First-principles data

crystal  space group  case  functional  result
Pt2In3  P-3m1  -3% uniaxial strain along [0001]  WC  average DOS within approximately ±0.2 eV of the Fermi level 0.248 states/eV per atom
Mn₂Ti₂CSi₂  No. 139  fixed Mn₂Zr₂CSi₂ cell  PBEsol  average DOS within approximately ±0.2 eV of the Fermi level 0.776 states/eV per atom; spin polarization ratio near the Fermi energy -5.58 %; GH 79.30 GPa; E_Hill 193.8 GPa; second-order elastic constant C11 286.2 GPa; second-order elastic constant C12 91.21 GPa
Fe₆NO  No. 148  -  vdW-DF-cx  average DOS within approximately ±0.2 eV of the Fermi level 0.979 states/eV per atom; spin polarization ratio near the Fermi energy -33.49 %; maximum spin magnetic moment on a single atom 1.969 μB
Pb₂CdTe₃  No. 139  fixed Hg₂CdTe₃ cell  LDA  average DOS within approximately ±0.2 eV of the Fermi level 0.218 states/eV per atom
Hf₃S₂Se₂Te₂  No. 156  +5.4% [11̄00]/[0001] shear strain  rev-vdW-DF2  average DOS within approximately ±0.2 eV of the Fermi level 0.238 states/eV per atom; strain energy Es 2.214 meV per atom; shearing stress (τ) 0.449 GPa
La3LuBiSb3  Amm2  +0.75% biaxial strain in the (001) plane  PBEsol  average DOS within approximately ±0.2 eV of the Fermi level 0.151 states/eV per atom; strain energy Es 1.122 meV per atom; average of the two in-plane principal stresses (tension taken as positive) 0.777 GPa
Ir₅Ni₃  No. 119  biaxially strained by -2.4% in the (001) plane  HISS+SOC  average DOS within approximately ±0.2 eV of the Fermi level 0.751 states/eV per atom
D022 NbAl₃  -  -  MVS  average DOS within approximately ±0.2 eV of the Fermi level 0.161 states/eV per atom; ⟨vF⟩ 3.297 10⁵ m/s
BaAg₂Si  No. 160  -  HISS  average DOS within approximately ±0.2 eV of the Fermi level 0.443 states/eV per atom; ⟨vF⟩ 4.331 10⁵ m/s
NiSi₂  No. 225  +1.5% biaxial strain parallel to (001), zero out-of-plane strain  PBEsol  average DOS within approximately ±0.2 eV of the Fermi level 0.306 states/eV per atom; ⟨vF⟩ 6.804 10⁵ m/s; strain energy Es 5.893 meV per atom; average of the two in-plane principal stresses (tension taken as positive) 4.822 GPa
TaOsAgO6  P312  +2% biaxial strain in the (0001) plane, other dimensions held  HSE06  average DOS within approximately ±0.2 eV of the Fermi level 0.071 states/eV per atom; spin polarization ratio near the Fermi energy 100 %; maximum spin magnetic moment on a single atom 1.685 μB
ScAuGa  P-62m  -  optPBE-vdW  average DOS within approximately ±0.2 eV of the Fermi level 0.301 states/eV per atom
LaCuZnGe2  I-4m2  on the lattice of SrCuZnGe2  BEEF-vdW  average DOS within approximately ±0.2 eV of the Fermi level 0.498 states/eV per atom
Ti₃VRu₄  No. 123  fixed Ti₃VFe₄ cell  EV93  average DOS within approximately ±0.2 eV of the Fermi level 0.468 states/eV per atom
Mn2FeCoNi2  P3m1  -  r²SCAN  average DOS within approximately ±0.2 eV of the Fermi level 0.658 states/eV per atom; spin polarization ratio near the Fermi energy -55.64 %; maximum spin magnetic moment on a single atom 3.627 μB
MgIr₂Ga₂  No. 127  at p = 1.5 GPa  HSE06  average DOS within approximately ±0.2 eV of the Fermi level 0.194 states/eV per atom
NbAu₄  No. 166  -  WC  average DOS within approximately ±0.2 eV of the Fermi level 0.502 states/eV per atom
VW₈  No. 139  +3.6% [100]/[001] shear strain  BEEF-vdW  average DOS within approximately ±0.2 eV of the Fermi level 0.409 states/eV per atom; strain energy Es 8.600 meV per atom; shearing stress (τ) 4.866 GPa
InBi3Se2Te4  Imm2  -  MS-PBEl  average DOS within approximately ±0.2 eV of the Fermi level 0.518 states/eV per atom
ScBi  No. 221  -  mBEEF  average DOS within approximately ±0.2 eV of the Fermi level 1.388 states/eV per atom
Ca₂Ir₃As₄  No. 99  -  LDA  average DOS within approximately ±0.2 eV of the Fermi level 0.387 states/eV per atom
RuFeP₂  No. 11  biaxially strained by +1% in the (001) plane  r²SCAN  average DOS within approximately ±0.2 eV of the Fermi level 0.352 states/eV per atom; spin polarization ratio near the Fermi energy -18.69 %; maximum spin magnetic moment on a single atom 0.624 μB
WAs2  C2/m  -  r²SCAN  average DOS within approximately ±0.2 eV of the Fermi level 0.359 states/eV per atom
MnCo7  Fm-3m  -  LDA  average DOS within approximately ±0.2 eV of the Fermi level 1.592 states/eV per atom; spin polarization ratio near the Fermi energy -6.12 %; maximum spin magnetic moment on a single atom 1.621 μB